First-principles data

r²SCAN run on HfCr3C2N2 (space group R-3m, no. 166) (remark: not the ground state; doubtful) finished: bulk modulus B0 = 239 GPa